[HSE06+D3] Sc3Ga5O12 (#230): volume = 10.4 Å3/atom
[r2SCAN] LaMnPN (#129): volume = 15.0 Å3/atom